DFT-PBEsol gives FrGaS2 (C2/c, #15) a v_t (polycrystal) of 1.275 km/s and a Θ_D (elastic) of 134.5 K.